Computed values

We ran HSE06 on Bi2Sn3Se6 (P-31m) and found that its computed band gap is 0.0 eV.